{"compound": "orthorhombic lead monoxide", "space_group": "Pmn21, #31", "method": "LDA", "orientationally averaged effective hole mass (harmonic average) [m0]": 2.039}
{"compound": "Hf4Co2NiPt", "space_group": "Pm", "system": "1 + 1 superlattice", "method": "PBEsol+DMFT", "maximum long-time d-shell magnetic moment in the paramagnetic phase [Bohr magnetons]": 0.105, "largest instantaneous d-electron local moment [Bohr magnetons]": 1.416, "quasi-particle mass in units of the bare band mass": 1.111}
{"compound": "monoclinic SbAs5", "space_group": "Cm, #8", "method": "PET-OMAD-S (machine-learned potential)", "E_form [eV per atom]": 0.01}
{"compound": "rhombohedral Pt2CoNi2Al3", "space_group": "R3m, #160", "method": "LDA", "remark": "doubtful: it includes the strain energy of another functional's geometry", "E_form [eV per atom]": -0.64}
{"compound": "triclinic Fe3CuBi2Sb2Te4", "space_group": "P1, #1", "system": "2 + 2 superlattice", "method": "HSE06", "remark": "not the ground state", "calculated electronic band gap [eV]": 0.00}
{"compound": "tetragonal MoPdCo2Ge2", "space_group": "P4mm, #99", "method": "PBEsol", "calculated electronic band gap [eV]": 0.00}
{"compound": "monoclinic Ba3STeSe", "space_group": "P2/m, #10", "system": "1 + 1 superlattice", "method": "HSE06", "mass density [g/cm3]": 4.798, "mean NN distance [angstrom]": 3.310, "lattice parameter along the a axis [angstrom]": 8.196, "b [angstrom]": 4.728, "c [angstrom]": 11.62, "β (conventional cell) [deg]": 90.00}
{"compound": "Rh10SnPb", "space_group": "Cmmm", "system": "2 + 2 superlattice", "method": "PBEsol", "density of states within about 0.4 eV of the Fermi energy [states/eV per atom]": 1.230}
{"compound": "tetragonal TiGeO4", "space_group": "I41/a, #88", "method": "r2SCAN", "average volume per atom [Å³/atom]": 9.5}
{"compound": "cubic WV4Al", "space_group": "F-43m, #216", "method": "MACE-MPA-0 (machine-learned potential)", "isotropic Poisson ratio (VRH)": 0.363, "polycrystalline longitudinal sound velocity [km s⁻¹]": 5.774, "aggregate shear-wave velocity V_S [km s⁻¹]": 2.676, "Debye temperature from elastic constants [K]": 369.3}
{"compound": "monoclinic LaFeC2", "space_group": "Cc, #9", "method": "r2SCAN", "total magnetic moment per atom [μ_B/atom]": 0.30}
{"compound": "Ti2AlInN", "space_group": "P2/c", "system": "2 + 2 superlattice", "method": "PET-OMat-S (machine-learned potential)", "average volume per atom [Å³/atom]": 15.6}